* Rb2C6O4Br2·2H2O [P21/c], (11-1) surface, ending in Br (out of BrH) over half a plane of Rb2O2, H (out of BrH) and OH, from the bulk band edges: HSE06 electron affinity 3.00 eV
* ordered Cd₀.₅Zn₀.₅Se [P3m1, no. 156], (112̄0) face, outermost layer CdZnSe₂, subsurface CdZnSe₂: r2SCAN+rVV10 calculated gap at face 1.22 eV
* Ni₂WC₈N₈ [I4/mcm, no. 140], (211) face, outermost layer C, subsurface N, C and C, from the bulk band edges: r2SCAN electron affinity 4.78 eV
* beta-Si₃N₄ [P6₃/m, no. 176], C-Ti pair (C_N–Ti_Si): HSE06 transition level above valence band (+1/0) 1.25 eV, transition level below conduction band (+1/0) 4.53 eV, transition level above valence band (0/-1) 1.62 eV, transition level below conduction band (0/-1) 4.16 eV, transition level above valence band (-1/-2) 4.83 eV, transition level below conduction band (-1/-2) 0.95 eV